Simulation summary

## BaCaSnAsP (Cmc2₁)
HSE results
energy of mixing from BaCaSnAs2 and BaCaSnP2 in the Cmc21 structure: 12.18 meV/atom